Relaxed structures from a DFT study of a Ga vacancy near the interface of SiO2 on the polar faces of Al0.25Ga0.75N

They can include metastable forms and reference structures, such as a clean host or a free molecule. Learned potentials proposed many of the starting structures, and made any amorphous part.

A periodic cell (Al20Ga58H6N75O73Si33, net moment 1 μB), relaxed in r2SCAN:
265
Lattice="11.4786 0 0 -0.4415 11.4701 0 0.8757 -0.6175 24.9292" pbc="T T T"
N 2.223 8.814 0.44
N 8.418 7.152 0.488
N 4.535 11.016 0.597
N 9.307 4.123 0.686
N 6.153 4.854 0.746
N 3.208 5.682 0.713
N 0.072 6.419 0.693
N 5.345 7.881 0.687
N 0.936 3.355 0.848
N 10.668 9.526 0.844
N 7.694 10.275 0.832
N 1.783 0.371 0.861
N 10.278 1.097 0.942
N 7.129 1.861 0.877
N 4.032 2.656 0.959
Ga 10.203 7.677 1.244
Ga 4.009 9.249 1.225
Ga 3.647 0.803 1.318
Ga 11.061 4.668 1.332
Ga 7.938 5.377 1.255
Ga 1.832 6.998 1.262
Ga 7.13 8.47 1.315
Al 0.962 10.023 1.287
Ga 6.703 0.038 1.359
Ga 8.914 2.358 1.413
Ga 2.686 3.939 1.425
Al 4.927 6.13 1.384
Al 9.391 10.812 1.438
Al 0.5 1.615 1.468
Ga 5.81 3.129 1.502
N 7.914 5.409 3.247
N 10.157 7.676 3.224
N 3.994 9.171 3.227
N 0.986 9.934 3.207
N 6.657 0.035 3.304
N 3.611 0.803 3.291
N 0.518 1.599 3.333
N 11.055 4.647 3.279
N 4.89 6.171 3.286
N 1.858 6.964 3.253
N 7.043 8.437 3.263
N 9.328 10.744 3.312
N 8.856 2.361 3.357
N 5.786 3.16 3.414
N 2.69 3.953 3.357
Ga 1.836 0.275 3.893
Ga 10.209 1.075 3.927
Ga 9.275 4.172 3.922
Al 6.196 4.927 3.933
Al 3.142 5.697 3.918
Ga 0.048 6.434 3.88
Ga 8.392 7.178 3.909
Al 5.307 7.937 3.886
Al 2.265 8.707 3.888
Ga 10.665 9.455 3.879
Ga 7.542 10.224 3.922
Ga 4.454 10.965 3.929
Ga 7.081 1.823 3.965
Ga 3.995 2.607 3.952
Ga 0.916 3.398 3.954
N 1.802 0.272 5.842
N 6.176 4.914 5.83
N 3.09 5.691 5.82
N 5.28 7.966 5.805
N 2.264 8.67 5.811
N 10.63 9.456 5.837
N 10.183 1.054 5.861
N 7.035 1.776 5.894
N 3.958 2.591 5.889
N 0.859 3.403 5.886
N 9.301 4.175 5.869
N 0.045 6.394 5.853
N 8.37 7.196 5.87
N 7.477 10.252 5.878
N 4.454 10.938 5.895
Ga 8.827 2.348 6.416
Al 1.786 6.916 6.437
Al 6.614 0.026 6.493
Ga 3.569 0.781 6.499
Ga 0.484 1.579 6.456
Ga 5.739 3.12 6.5
Ga 2.643 3.904 6.504
Al 11.041 4.645 6.471
Ga 7.923 5.405 6.523
Ga 4.851 6.182 6.532
Ga 10.16 7.672 6.464
Ga 7.029 8.465 6.533
Al 3.989 9.183 6.482
Ga 0.928 9.953 6.471
Ga 9.272 10.728 6.45
N 8.809 2.33 8.31
N 1.763 6.869 8.323
N 6.59 0.033 8.383
N 0.505 1.536 8.398
N 5.672 3.147 8.439
N 11.016 4.608 8.363
N 10.103 7.685 8.411
N 4.001 9.12 8.387
N 0.911 9.99 8.45
N 9.239 10.723 8.408
N 3.525 0.81 8.45
N 2.651 3.852 8.456
N 7.847 5.379 8.493
N 4.87 6.167 8.523
N 6.978 8.457 8.54
Ga 10.147 1.083 8.891
Al 1.793 0.295 8.983
Al 3.953 2.592 9
Ga 9.237 4.075 8.986
Ga 11.464 6.409 8.997
Ga 2.224 8.609 9.013
Ga 10.573 9.462 9.01
Ga 7.048 1.836 9.055
Ga 0.867 3.349 9.071
Al 6.105 4.854 9.126
Ga 3.067 5.635 9.149
Ga 8.344 7.18 9.1
Ga 7.461 10.288 9.064
Ga 4.42 10.925 9.095
Al 5.249 7.916 9.177
N 10.18 1.176 10.765
N 1.751 0.302 10.927
N 7.173 1.931 10.885
N 3.922 2.569 10.875
N 9.224 4.013 10.922
N 11.425 6.419 10.885
N 2.126 8.476 10.97
N 10.599 9.482 10.982
N 4.211 10.765 10.979
N 0.803 3.302 11.073
N 6.083 4.834 11.102
N 2.984 5.614 11.123
N 8.326 7.114 11.086
N 5.15 7.899 11.146
N 7.331 10.046 11.102
Ga 3.631 0.768 11.329
Ga 0.97 9.916 11.284
Ga 7.916 5.27 11.398
Al 0.405 1.523 11.477
Al 8.811 2.254 11.54
Ga 10.919 4.653 11.52
Ga 5.745 2.869 11.565
Ga 9.731 10.997 11.622
Ga 2.613 3.785 11.748
Al 1.588 6.764 11.732
Al 3.768 9.143 11.706
Ga 4.746 6.088 11.843
Ga 10.124 7.615 11.766
Ga 6.924 8.249 11.811
O 7.823 10.836 12.145
O 11.36 0.516 12.951
O 10.193 5.312 13.094
O 5.428 2.014 13.17
O 9.208 2.002 13.249
H 10.232 8.068 13.223
H 2.599 3.574 13.269
O 2.972 9.308 13.276
O 1.116 6.348 13.397
O 7.493 8.719 13.519
O 4.942 6.223 13.675
Si 7.655 10.249 13.913
Si 10.212 1.045 14.04
Si 11.292 5.786 14.191
O 9.007 11.054 14.351
Si 5.655 2.572 14.64
O 6.946 3.589 14.631
Si 3.153 9.364 14.874
O 6.477 10.699 14.868
O 4.352 3.384 15.067
O 11.427 4.469 15.133
O 11.026 1.758 15.219
Si 4.398 6.527 15.165
O 10.657 6.893 15.203
O 3.892 10.782 15.154
O 4.014 8.089 15.329
O 3.097 5.562 15.497
O 8.305 5.669 15.64
O 5.879 1.404 15.749
O 1.845 2.991 15.725
Si 5.711 -0.193 15.811
O 1.806 9.35 15.773
Si 11.719 3.088 15.888
Si 3.129 3.977 15.886
Si 7.686 4.177 15.938
Si 9.385 6.777 16.18
O 5.499 6.371 16.375
O 8.821 8.306 16.396
O 8.82 3.145 16.453
O 10.999 9.803 16.779
O 6.594 4.211 17.148
Si 1.046 9.393 17.193
Si 9.521 9.438 17.335
O 5.264 10.741 17.331
O 11.171 3.106 17.428
O 3.438 3.879 17.446
O 8.537 10.719 17.544
O 9.87 6.28 17.646
Si 6.049 5.636 17.712
Si 9.601 2.998 17.881
O 1.106 7.976 18.019
O 1.683 10.547 18.169
O 7.361 6.263 18.461
O 9.279 1.601 18.615
Si 3.488 4.69 18.817
O 4.886 5.523 18.83
Si 8.88 5.782 18.834
O 9.82 8.897 18.834
Si 5.595 -0.297 18.901
Si 8.644 0.143 18.892
O 9.102 4.171 18.889
O 2.217 5.682 18.969
O 4.617 0.993 19.073
O 7.085 0.225 19.241
Si 1.619 7.143 19.333
Si 1.856 -0.336 19.671
O 2.18 1.243 19.83
O 4.673 9.871 19.78
O 3.52 3.498 19.888
Si 3.663 1.899 20.049
O 2.847 7.973 19.965
O 11.37 10.785 20.039
Si 10.074 9.838 20.137
O 9.276 6.419 20.25
O 8.853 10.89 20.198
O 11.879 6.897 20.409
Si 3.476 9.257 20.722
O 2.351 10.42 20.78
Si 10.434 7.132 21.116
O 10.212 8.732 21.294
O 4.321 1.843 21.513
O 5.74 -0.303 22.115
O 3.685 8.738 22.267
Si 5.2 1.113 22.622
O 10.189 6.49 22.627
O 5.291 4.15 23.231
O 1.579 7.274 23.187
O 6.147 8.599 23.174
O 11.43 4.23 23.299
O 2.692 4.672 23.33
O 6.391 1.896 23.401
O 10.122 1.886 23.379
O 8.719 4.082 23.362
O 7.385 6.238 23.382
O 1.474 0.857 23.497
O 4.639 6.574 23.52
O 8.725 8.318 23.508
Si 2.679 8.379 23.522
O 8.137 -0.584 23.568
O 1.925 9.835 23.638
Ga 5.955 10.326 23.561
O 10.274 10.335 23.623
O 4.059 0.614 23.742
Ga 6.96 3.683 23.732
Ga 1.131 5.553 23.668
Si 8.944 6.738 23.664
Si 10.14 3.431 23.796
Si 4.142 5.044 23.838
Si 6.113 7.19 23.836
Ga 11.209 0.575 23.894
Si 2.638 -0.088 24.028
Si 8.8 9.833 23.991
H 7.963 1.214 24.78
H 1.839 2.718 24.752
H 11.49 9.001 24.752
H 4.997 2.081 24.875

A periodic cell (Al20Ga58H6N75O73Si33, charge +4, net moment 1 μB), relaxed in r2SCAN:
265
Lattice="11.4786 0 0 -0.4415 11.4701 0 0.8757 -0.6175 24.9292" pbc="T T T"
N 2.307 8.809 0.427
N 8.513 7.161 0.499
N 4.619 11.044 0.592
N 9.421 4.139 0.71
N 3.321 5.679 0.737
N 0.184 6.413 0.703
N 5.419 7.912 0.685
N 6.283 4.929 0.801
N 1.865 0.375 0.866
N 7.226 1.893 0.873
N 4.143 2.665 0.923
N 1.042 3.355 0.862
N 10.747 9.529 0.86
N 7.768 10.303 0.859
N 10.357 1.106 0.952
Ga 10.316 7.679 1.244
Ga 4.087 9.28 1.221
Ga 3.729 0.819 1.304
Ga 8.086 5.404 1.317
Ga 1.934 7.002 1.27
Ga 7.223 8.493 1.318
Al 1.048 10.024 1.284
Ga 6.787 0.071 1.366
Ga 9.014 2.373 1.435
Ga 2.79 3.932 1.437
Ga 11.18 4.67 1.356
Al 5.019 6.176 1.424
Al 9.478 10.822 1.445
Al 0.585 1.62 1.469
Ga 5.914 3.163 1.478
N 10.282 7.675 3.228
N 4.111 9.187 3.224
N 1.105 9.938 3.207
N 6.774 0.056 3.328
N 3.723 0.818 3.28
N 0.625 1.601 3.337
N 11.178 4.649 3.302
N 8.048 5.414 3.282
N 5.01 6.186 3.31
N 1.981 6.968 3.262
N 7.163 8.443 3.269
N 9.445 10.751 3.323
N 8.97 2.368 3.391
N 5.91 3.174 3.413
N 2.812 3.954 3.369
Ga 1.95 0.283 3.876
Ga 10.328 1.073 3.933
Ga 4.117 2.611 3.939
Ga 9.406 4.176 3.942
Al 6.324 4.943 3.933
Al 3.263 5.703 3.922
Ga 0.173 6.438 3.884
Ga 8.523 7.19 3.912
Al 5.428 7.955 3.883
Al 2.386 8.714 3.882
Ga 10.786 9.457 3.866
Ga 7.666 10.229 3.916
Ga 4.563 10.98 3.912
Ga 7.202 1.838 3.982
Ga 1.035 3.391 3.955
N 1.943 0.284 5.83
N 6.326 4.929 5.841
N 3.235 5.696 5.832
N 5.42 7.975 5.801
N 2.408 8.676 5.812
N 10.772 9.456 5.827
N 10.322 1.049 5.885
N 4.099 2.595 5.893
N 0.992 3.391 5.894
N 9.444 4.169 5.899
N 0.187 6.391 5.87
N 8.52 7.186 5.873
N 7.631 10.242 5.889
N 4.587 10.949 5.889
N 7.181 1.784 5.982
Ga 9.018 2.357 6.422
Ga 5.851 3.165 6.449
Al 1.928 6.925 6.424
Ga 1.066 9.966 6.436
Al 6.751 -0.02 6.452
Ga 3.698 0.782 6.49
Ga 0.628 1.567 6.462
Ga 2.77 3.905 6.471
Al 11.187 4.64 6.472
Ga 8.081 5.41 6.539
Ga 5.003 6.202 6.515
Ga 10.304 7.68 6.455
Ga 7.178 8.441 6.508
Al 4.135 9.194 6.458
Ga 9.434 10.716 6.457
N 1.928 6.884 8.331
N 6.766 -0.006 8.401
N 0.641 1.512 8.416
N 8.976 2.322 8.399
N 2.8 3.847 8.425
N 11.167 4.579 8.376
N 10.266 7.685 8.411
N 4.188 9.154 8.37
N 1.079 10.01 8.403
N 9.438 10.699 8.434
N 3.671 0.821 8.458
N 5.845 3.157 8.48
N 8.029 5.364 8.516
N 5.06 6.173 8.534
N 7.141 8.411 8.501
Ga 7.178 1.821 8.586
Ga 10.322 1.045 8.947
Ga 0.121 6.389 8.924
Ga 2.393 8.681 8.922
Al 1.936 0.28 9.021
Al 4.09 2.6 8.971
Ga 3.264 5.618 9.041
Ga 10.813 9.434 9.027
Ga 7.663 10.19 9.007
Ga 1.022 3.308 9.058
Ga 9.404 4.098 9.056
Ga 8.518 7.165 9.131
Ga 4.553 10.95 9.087
Al 6.313 4.885 9.158
Al 5.424 7.945 9.157
N 4.015 2.634 10.833
N 0.14 6.398 10.848
N 10.299 1.044 10.878
N 2.369 8.569 10.855
O 7.901 10.041 10.924
N 1.917 0.287 10.96
N 0.935 3.199 11.044
N 9.395 3.99 10.999
N 10.886 9.447 11.034
N 4.425 10.903 10.993
N 6.297 4.871 11.144
N 3.192 5.633 11.051
N 8.533 7.141 11.088
Al 1.857 6.865 11.196
N 5.382 8.043 11.176
Ga 3.736 0.832 11.347
N 7.389 1.352 11.442
Ga 9.571 10.721 11.362
Ga 11.196 4.63 11.53
Al 0.564 1.394 11.622
Al 3.929 9.279 11.64
Ga 1.209 9.945 11.593
Ga 2.647 3.828 11.706
Ga 8.15 5.334 11.733
Ga 10.348 7.648 11.733
Al 9.296 2.32 11.754
Ga 5.433 3.35 11.84
Ga 4.93 6.24 11.824
Ga 7.235 8.431 11.764
N 6.963 0.488 11.987
O 2.549 9.741 13.065
O 11.62 0.639 13.176
O 5.265 2.133 13.154
H 2.851 3.714 13.216
O 11.421 5.166 13.247
H 10.568 7.842 13.236
O 9.307 1.852 13.395
O 8.725 5.17 13.432
O 7.631 8.764 13.536
O 5.03 6.027 13.639
Si 10.333 0.85 14.165
Si 10.138 5.249 14.204
O 9.13 10.833 14.333
O 3.411 7.816 14.54
Si 2.967 9.362 14.627
Si 7.992 9.726 14.741
Si 5.317 2.428 14.758
O 6.414 3.63 14.839
O 4.256 10.32 14.769
Si 4.168 6.432 14.956
O 10.113 6.636 15.113
O 10.263 4.035 15.237
O 3.005 5.32 15.205
O 3.836 2.809 15.259
O 5.821 1.117 15.545
O 6.745 10.375 15.487
O 10.8 1.469 15.571
O 1.248 3.28 15.683
O 7.724 5.833 15.85
O 1.891 9.548 15.803
Si 5.282 11.001 15.812
Si 2.75 3.854 15.858
Si 11.175 2.993 16.042
Si 7.153 4.29 16.112
Si 8.923 6.89 16.137
O 8.677 8.706 16.071
O 5.026 6.688 16.341
O 8.222 3.237 16.686
O 10.982 9.834 16.658
O 5.999 4.449 17.235
Si 1.022 9.464 17.174
Si 9.521 9.713 17.302
O 4.742 10.646 17.28
O 2.994 3.966 17.423
O 9.068 -0.429 17.505
O 10.697 3.152 17.592
Si 5.555 5.932 17.715
O 9.336 6.737 17.67
O 1.03 8.002 17.894
Si 9.125 3.188 18.041
O 1.527 10.582 18.237
O 6.869 6.539 18.49
Si 5.307 -0.326 18.827
Si 3.113 4.754 18.806
O 4.364 5.792 18.781
O 9.685 9.089 18.766
Si 8.426 0.285 18.883
O 8.79 1.847 18.865
O 8.698 4.502 18.897
Si 8.403 6.096 18.865
O 6.855 0.068 18.979
O 4.445 1.039 19.029
O 1.797 5.659 19.049
Si 1.36 7.195 19.293
Si 1.668 -0.285 19.73
O 2.013 1.289 19.835
O 3.379 3.548 19.839
O 4.427 9.905 19.797
Si 3.491 1.949 19.995
O 2.583 7.981 19.989
Si 9.852 9.994 20.136
O 11.16 10.921 20.067
O 9.052 -0.459 20.179
O 8.871 6.697 20.273
O 11.535 7.095 20.26
Si 3.25 9.253 20.723
O 2.13 10.428 20.844
Si 10.156 7.291 21.061
O 9.924 8.884 21.286
O 4.144 1.824 21.466
O 5.887 -0.214 22.066
O 3.63 8.765 22.243
Si 5.072 1.085 22.502
O 10.133 6.559 22.538
O 6.095 8.612 23.149
O 6.285 1.964 23.203
O 1.638 7.226 23.18
O 5.422 4.019 23.323
O 11.541 4.239 23.288
O 10.157 1.912 23.417
O 8.904 4.22 23.369
O 2.808 4.577 23.361
O 7.408 6.197 23.416
O 1.505 0.853 23.512
O 4.756 6.47 23.478
Si 2.683 8.372 23.53
O 8.181 -0.582 23.578
O 8.654 8.296 23.591
O 10.314 10.318 23.643
Ga 5.999 10.351 23.55
O 4.082 0.51 23.682
Ga 1.264 5.513 23.678
Si 9.005 6.728 23.69
O 1.888 9.799 23.692
Si 10.267 3.455 23.823
Ga 7.159 4.181 23.79
Si 6.143 7.224 23.848
Ga 11.238 0.572 23.898
Si 4.239 4.976 23.88
Si 2.641 -0.122 24.038
Si 8.84 9.831 24.015
H 8.116 1.246 24.777
H 5.099 2.102 24.838
H 1.942 2.725 24.765
H 11.568 9.009 24.769

A periodic cell (Al20Ga58H6N75O73Si33, charge +2, net moment 1 μB), relaxed in r2SCAN:
265
Lattice="11.4786 0 0 -0.4415 11.4701 0 0.8757 -0.6175 24.9292" pbc="T T T"
N 8.493 7.144 0.48
N 2.302 8.807 0.454
N 4.624 11.033 0.6
N 9.405 4.123 0.697
N 3.296 5.683 0.726
N 0.165 6.415 0.713
N 5.417 7.896 0.692
N 6.241 4.856 0.766
N 1.879 0.383 0.876
N 7.225 1.869 0.896
N 1.034 3.358 0.859
N 10.752 9.527 0.855
N 7.777 10.295 0.862
N 10.369 1.104 0.954
N 4.136 2.659 0.971
Ga 10.291 7.676 1.233
Ga 4.094 9.266 1.219
Ga 3.742 0.811 1.316
Ga 11.158 4.667 1.342
Ga 8.032 5.375 1.252
Ga 1.925 6.999 1.272
Ga 7.216 8.478 1.304
Al 1.052 10.03 1.28
Ga 6.788 0.05 1.37
Ga 9.012 2.362 1.427
Ga 2.787 3.939 1.428
Al 5.018 6.138 1.383
Al 9.484 10.819 1.443
Al 0.595 1.621 1.469
Ga 5.911 3.134 1.521
N 10.275 7.674 3.224
N 4.11 9.179 3.23
N 1.103 9.936 3.207
N 6.777 0.042 3.334
N 3.727 0.807 3.296
N 0.628 1.598 3.338
N 11.171 4.644 3.295
N 8.037 5.404 3.254
N 5.009 6.172 3.291
N 1.975 6.964 3.267
N 7.162 8.436 3.263
N 9.448 10.748 3.324
N 8.972 2.359 3.386
N 5.912 3.157 3.447
N 2.808 3.951 3.369
Ga 1.951 0.277 3.878
Ga 10.33 1.071 3.933
Ga 4.112 2.604 3.945
Ga 9.396 4.172 3.927
Al 6.322 4.936 3.925
Al 3.265 5.7 3.913
Ga 0.168 6.434 3.876
Ga 8.517 7.175 3.895
Al 5.426 7.941 3.868
Al 2.385 8.71 3.881
Ga 10.787 9.452 3.865
Ga 7.669 10.218 3.914
Ga 4.567 10.968 3.918
Ga 7.208 1.823 3.989
Ga 1.033 3.392 3.95
N 1.944 0.279 5.831
N 6.33 4.924 5.838
N 3.239 5.693 5.826
N 5.423 7.966 5.792
N 2.411 8.674 5.814
N 10.777 9.453 5.828
N 10.325 1.048 5.886
N 4.104 2.59 5.899
N 0.995 3.387 5.89
N 9.447 4.164 5.891
N 0.19 6.388 5.865
N 8.525 7.18 5.863
N 7.634 10.237 5.89
N 4.595 10.941 5.894
N 7.189 1.776 5.977
Ga 9.016 2.353 6.429
Al 1.933 6.922 6.423
Ga 1.07 9.964 6.446
Al 6.756 -0.019 6.461
Ga 3.702 0.773 6.489
Ga 0.632 1.563 6.466
Ga 5.864 3.154 6.451
Ga 2.774 3.903 6.468
Al 11.19 4.637 6.467
Ga 8.085 5.405 6.535
Ga 5.007 6.195 6.513
Ga 10.307 7.676 6.454
Ga 7.181 8.434 6.5
Al 4.141 9.188 6.46
Ga 9.437 10.714 6.458
N 1.939 6.882 8.329
N 6.77 -0.004 8.403
N 3.678 0.813 8.444
N 0.652 1.508 8.418
N 8.984 2.323 8.402
N 2.809 3.845 8.417
N 11.181 4.581 8.366
N 10.277 7.686 8.411
N 4.194 9.147 8.372
N 1.087 10.011 8.413
N 9.442 10.699 8.429
N 5.858 3.153 8.476
N 8.04 5.366 8.508
N 5.068 6.167 8.526
N 7.146 8.406 8.491
Ga 7.189 1.815 8.645
Ga 0.134 6.388 8.929
Ga 2.4 8.678 8.933
Al 1.955 0.285 9.041
Ga 10.331 1.044 8.956
Al 4.096 2.588 8.961
Ga 3.275 5.611 9.047
Ga 10.816 9.44 9.036
Ga 7.662 10.189 9.004
Ga 1.035 3.307 9.063
Ga 9.421 4.103 9.057
Ga 8.526 7.166 9.129
Ga 4.555 10.95 9.105
Al 6.324 4.884 9.162
Al 5.431 7.937 9.159
N 4.045 2.624 10.808
N 10.305 1.051 10.88
N 0.16 6.401 10.853
N 2.37 8.566 10.87
O 7.9 10.025 10.9
N 1.937 0.303 10.974
N 0.969 3.203 11.037
N 9.441 4.014 10.987
N 10.882 9.465 11.04
N 4.419 10.889 10.994
N 6.312 4.857 11.134
N 3.209 5.624 11.051
N 8.546 7.147 11.086
Al 1.878 6.856 11.208
N 5.389 8.018 11.171
Ga 3.78 0.841 11.412
Ga 9.546 10.737 11.361
N 7.301 1.822 11.46
Ga 11.223 4.619 11.528
Al 0.566 1.407 11.621
Al 3.948 9.269 11.624
Ga 1.215 9.963 11.598
Al 9.216 2.317 11.709
Ga 5.65 3.127 11.702
Ga 2.718 3.8 11.699
Ga 8.161 5.326 11.701
Ga 10.361 7.656 11.723
Ga 4.964 6.178 11.82
Ga 7.234 8.434 11.753
N 7.162 0.769 11.99
O 5.089 2.087 13.137
O 2.523 9.762 13.085
O 11.655 0.645 13.185
H 2.792 3.705 13.221
H 10.589 7.844 13.227
O 11.409 5.161 13.253
O 9.378 1.911 13.375
O 8.702 5.16 13.419
O 7.639 8.786 13.528
O 5.022 6.088 13.653
Si 10.354 0.881 14.144
Si 10.114 5.245 14.187
O 9.137 10.865 14.322
O 3.311 7.797 14.553
Si 2.946 9.362 14.633
Si 5.243 2.398 14.716
Si 7.997 9.761 14.722
O 6.36 3.598 14.784
O 4.279 10.259 14.774
Si 4.135 6.449 14.953
O 10.079 6.644 15.087
O 3.01 5.306 15.23
O 3.793 2.781 15.304
O 10.232 4.059 15.253
O 5.783 1.107 15.523
O 6.756 10.397 15.493
O 10.795 1.48 15.572
O 1.214 3.308 15.702
O 7.681 5.842 15.81
O 1.911 9.589 15.843
Si 5.278 10.994 15.805
Si 2.727 3.848 15.882
Si 11.144 3.006 16.043
Si 7.096 4.292 16.045
Si 8.885 6.898 16.102
O 8.684 8.726 16.057
O 4.985 6.74 16.341
O 8.165 3.254 16.652
O 11.002 9.849 16.666
O 5.939 4.471 17.165
Si 1.038 9.489 17.207
Si 9.534 9.72 17.292
O 4.738 10.659 17.28
O 9.085 -0.42 17.497
O 2.952 3.946 17.45
O 10.641 3.152 17.589
O 9.293 6.742 17.637
Si 5.516 5.946 17.688
O 1.039 8.02 17.92
Si 9.062 3.197 18.011
O 1.537 10.611 18.274
O 6.832 6.544 18.461
Si 5.315 -0.36 18.843
O 8.717 1.856 18.832
Si 3.103 4.732 18.83
O 4.343 5.783 18.768
Si 8.364 6.106 18.837
O 9.709 9.109 18.762
Si 8.429 0.277 18.874
O 8.646 4.51 18.872
O 6.875 -0.015 18.99
O 4.484 1.015 19.085
O 1.785 5.642 19.07
Si 1.351 7.183 19.311
Si 1.714 -0.28 19.79
O 4.423 9.842 19.763
O 3.408 3.538 19.863
O 2.103 1.276 19.974
O 2.578 7.948 20.012
Si 3.591 1.948 20.097
Si 9.884 10.007 20.138
O 11.196 10.93 20.105
O 9.099 -0.426 20.169
O 8.842 6.724 20.229
O 11.51 7.075 20.255
Si 3.273 9.214 20.74
O 2.155 10.383 20.875
Si 10.123 7.282 21.051
O 9.929 8.882 21.273
O 4.358 1.915 21.512
O 5.804 -0.256 22.077
O 3.659 8.705 22.238
O 10.063 6.521 22.503
Si 5.25 1.151 22.601
O 5.366 4.182 23.23
O 1.593 7.28 23.218
O 6.138 8.624 23.174
O 11.452 4.307 23.285
O 6.443 1.918 23.398
O 10.212 1.906 23.381
O 8.782 4.104 23.396
O 2.758 4.654 23.351
O 7.385 6.238 23.39
O 1.546 0.851 23.509
O 4.657 6.596 23.541
Si 2.722 8.359 23.547
Ga 6.018 10.365 23.528
O 8.207 -0.574 23.577
O 8.719 8.317 23.583
O 10.34 10.329 23.649
O 4.129 0.623 23.73
Ga 7.023 3.696 23.741
Ga 1.21 5.551 23.684
Si 8.942 6.727 23.667
O 1.997 9.828 23.694
Si 10.211 3.449 23.803
Si 4.205 5.05 23.849
Si 6.136 7.216 23.84
Ga 11.28 0.576 23.9
Si 2.716 -0.085 24.04
Si 8.862 9.841 24.018
H 8.061 1.224 24.799
H 1.941 2.724 24.763
H 11.572 9.006 24.763
H 5.12 2.083 24.886
